DFT results

Formula  Space group  System  Method  Remark  Si-29 contact hyperfine constant [MHz]  b(²⁹Si) (A∥ = a + 2b) [MHz]
Si  -  In–Te complex (In_Si–Te_Si), charge 0, spin 1/2, about C3v symmetry, nucleus: Si with 4 Si at 2.36 Å, 4.27 Å from the atom with the most spin, mean of 3 alike  r2SCAN on HSE06 geometries  the cell is far too small for this state; rough, as it's sensitive to the k-mesh; the isotropic part lacks core polarization  -14.0  0.10
3C-SiC  F-43m  Fe on Si's site, 3C polytype, charge +1, spin 1/2, about D2d symmetry, nucleus: Si with 4 C at 1.88 to 1.89 Å, 4.36 Å from the atom with the most spin, mean of 2 alike  r2SCAN on HSE06 geometries  the ground state is unsure; may be spin-contaminated; the isotropic part lacks core polarization  -0.91  -0.24
beta-Si3N4  -  vanadium substituting for Si, charge -1, spin 1, about Cs symmetry, nucleus: Si with 4 N at 1.68 to 1.74 Å, 3.07 Å from the atom with the most spin  HSE06  the isotropic part lacks core polarization  -7.46  -0.78